* ordered Ge1.5Si1.5N4 [P-6, no. 174]: HSE06@PBE calculated bandgap 4.61 eV